{"compound": "Gd2GeCl2", "space_group": "P-3m1, No. 164", "method": "DFT-HSE06", "calculated band gap [eV]": 0.45}
{"compound": "LiTlSn2Br6", "space_group": "R3, No. 146", "method": "r2SCAN with spin–orbit coupling", "magnitude of the valence-band spin splitting [meV]": 0.00, "valence-band spin-splitting coefficient α [eV Å]": 0.12, "spin-orbit-induced spin splitting in the conduction band [meV]": 220, "coefficient α of the linear-in-k spin splitting in the conduction band [eV Å]": 0.90}
{"compound": "Zr13Co2", "space_group": "P-1, No. 2", "method": "DFT-r2SCAN", "number of 4d electrons per zirconium atom in filled states": 3.1, "Zr 4d-band center vs. E_F (occupied states) [eV]": -1.49, "number of 3d electrons per cobalt atom in filled states": 7.9, "Co 3d-band center vs. E_F (occupied states) [eV]": -2.04}
{"compound": "Fr4AmO4", "space_group": "C2/m, No. 12", "method": "r2SCAN+rVV10", "first-neighbor distance r(Am–O) [Å]": 2.15, "first-neighbor distance r(Fr–O) [Å]": 2.78}
{"compound": "C12H20N12Na2NiO18", "space_group": "P-1", "method": "r2SCAN+rVV10", "number of 2p electrons per nitrogen atom in filled states": 3.4, "occupied N 2p band centre relative to the VBM [eV]": -5.83, "number of 1s electrons per hydrogen atom in filled states": 0.4, "occupied H 1s band centre relative to the VBM [eV]": -8.65}
{"compound": "Pa2Ru3Si", "space_group": "R-3m", "method": "DFT-r2SCAN", "first-neighbor distance r(Ru–Si) [Å]": 2.48, "first-neighbor distance r(Pa–Ru) [Å]": 2.83}
{"compound": "RbTlSr2I6", "space_group": "R3, No. 146", "method": "r2SCAN+rVV10", "first-neighbor distance r(Sr–I) [Å]": 3.24, "first-neighbor distance r(Tl–I) [Å]": 3.51, "first-neighbor distance r(Rb–I) [Å]": 3.58}
{"compound": "Y2CuZn", "space_group": "Fm-3m, No. 225", "method": "DFT-r2SCAN", "wavelength of the dip in R(λ) [nm]": 420, "dip reflectance [%]": 36}